DFT results

compound	symmetry	case	theory	remark	result
GaLuRb₂Cl₆	No. 148	-	DFT (r2SCAN)	-	mean high-frequency relative permittivity 2.954; static refractive index n(0) averaged over directions 1.719; refractive index difference ne − no -0.029
SnLi₂K₂Te₄	No. 42	+3.6% biaxial strain in the (001) plane	DFT (PBEsol)	-	calculated energy band gap 1.0 eV
BaRh2GaAs	I4mm	+0.5% biaxial strain in the (100) plane	DFT (PBEsol)	without LO-TO splitting	top zone-centre optical mode 265 cm-1
SrGa4O7	C2/c	-	MACE-MPA-0+D3(BJ) (machine-learned potential)	-	wavenumber of the lowest-lying optical phonon at the Brillouin zone centre (negative if imaginary) 67.83 cm-1
ordered Ga₀.₄Al₀.₆P₀.₄As₀.₆	No. 160	-	PET-MAD-S 1.6 (machine-learned potential)	-	formation enthalpy -0.6 eV per atom
ScNi2Al	P4/mmm	-	DFT (PBEsol)	-	elastic constant C13 128.9 GPa; elastic constant C33 184.6 GPa; elastic constant C44 71.84 GPa; Drude plasma energy ħω_p averaged over directions 5.684 eV; in-plane Drude plasma frequency 5.508 eV; c-axis Drude plasma frequency 6.023 eV
IrAgNiCo	No. 25	-0.5% uniaxial strain along [010]	DFT (PBEsol)	-	mean atomic volume 13 Å3/atom
Pt₂Y₂La₂O	No. 139	-	r2SCAN-L	doubtful: the average over energy may be far from the value at the Fermi level itself, and can even change the other way	DOS within ~0.2 eV of EF 0.753 states/eV per atom